With r2SCAN+rVV10, we obtain for a single Mo adatom on Al(111) with Pb in a quarter of its top layer (remark: the adatom is metastable, as it's lower once it enters or rearranges the surface; functionals disagree on its spin; the added element's arrangement is assumed) a d_min(adatom–Al) at the lowest-energy adsorption site of 2.51 Å, a perpendicular height over the clean surface's highest atom, in the most favorable site of 0.39 Å, an atoms-in-molecules (AIM) charge at the lowest-energy site of -1.62 e and an abs(μ_spin) on the adatom (Hirshfeld, lowest site) of 1.29 Bohr magnetons.